DFT results

MoSnTi2 (Cmcm, #63) by DFT (PBEsol) (remark: doubtful) → electron-phonon coupling strength λ 0.184, mean free path of electrons at room temperature 6.973 nm
Ba2AlTaO6 (Fm-3m) by QSGW → calculated Eg (direct) 6.332 eV
Si6SnC2Ge3 (Fmm2) by DFT (PBEsol) → Voigt–Reuss–Hill shear modulus 50.70 GPa, isotropic Young's modulus in the Voigt–Reuss–Hill (VRH) scheme 128.9 GPa, largest normal-mode wavenumber at the simulation cell's Brillouin-zone center 697.0 1/cm, alloy formation enthalpy from the Fmm2 parent compounds Si2CGe and Si2SnGe -6.914 meV per atom, Poisson's ratio (Voigt–Reuss–Hill average) 0.271, polycrystalline longitudinal sound velocity 6.383 km/s
BrGaS (Pmn2_1, #31) by rVV10 → Voigt–Reuss–Hill shear modulus 14.27 GPa, isotropic Young's modulus in the Voigt–Reuss–Hill (VRH) scheme 35.56 GPa, Poisson's ratio (Voigt–Reuss–Hill average) 0.246